DFT-r2SCAN gives B2CoIr5Sc2 [P4/mbm] a partial DOS of Sc 3d states at EF per eV and Sc atom of 0.19, a partial DOS of Co 3d states at EF per eV and Co atom of 0.47, a partial DOS of Ir 5d states at EF per eV and Ir atom of 0.25 and a partial DOS of B 2p states at EF per eV and B atom of 0.078.
r2SCAN+rVV10 gives C14H12CoN2O10 [P-1] a fully spin-polarised energy range at the top of the valence band of 0.36 eV and a spin splitting between the conduction band edges of 0.01 eV.
DFT-r2SCAN predicts that B14BeLi [Imma] has a Be quadrupolar coupling magnitude of 0.825 MHz and a highest ν_NQR(Be) of 0.468 MHz.
DFT-r2SCAN gives NiSn [P6/mmm] an average Ni Bader charge of -0.32 e and an average Sn Bader charge of 0.32 e.
DFT-r2SCAN gives BMo3 [Cmcm] an elastic constant C11 of 441 GPa, an elastic constant C12 of 199 GPa, an elastic constant C13 of 199 GPa, an elastic constant C22 of 417 GPa, an elastic constant C23 of 247 GPa and an elastic constant C33 of 434 GPa.
r2SCAN+U predicts that B2CaMoO6 [C2/c] has an average QTAIM atomic volume of Ca of 11.9 Å^3, an average QTAIM atomic volume of Mo of 10.7 Å^3, an average QTAIM atomic volume of B of 1.5 Å^3 and an average QTAIM atomic volume of O of 14.2 Å^3.
DFT-r2SCAN gives Ti2Ni2Zn [Immm] a mean atomic volume of 13.7 A^3/atom.
r2SCAN+rVV10 gives C5H3CuN5O2 [C2/c] a net spin moment of 0.00 Bohr magnetons per atom.
DFT-r2SCAN predicts that Co5Fe2 [C2/m] has an average QTAIM atomic volume of Fe of 10.7 Å^3 and an average QTAIM atomic volume of Co of 11.4 Å^3.
DFT-r2SCAN gives Hf2N2Zr [R-3m] a rigidity modulus of 143 GPa, an elastic modulus (E) of 352 GPa, a transverse contraction ratio of 0.23, a ρ_calc of 11.2 g/cm3, a bulk modulus under hydrostatic loading of 216 GPa and a universal anisotropy factor AU of 0.18.
DFT-r2SCAN gives AlO6OsPb [P312] an in-plane (ab) electron effective mass of 1.6 mₑ and an electron mass parallel to the c-axis of 0.45 mₑ.
DFT-r2SCAN predicts that LaS3Sc2 [P-3m1] has an elastic constant C11 of 155 GPa, an elastic constant C12 of 52.0 GPa, an elastic constant C13 of 76.7 GPa, an elastic constant C33 of 141 GPa, an elastic constant C44 of 78.3 GPa and an elastic constant C14 of 28.1 GPa.